Calculated properties

According to r²SCAN, N at the Σ9 (111)/(-1-15)[1-10] asymmetric tilt grain boundary in fcc Cu (most stable interstitial site, one solute atom per 1.00 nm²) (remark: this method missed its lab check) has a ΔE_seg from a bulk Cu interstitial site (negative = attractive) of -0.51 eV.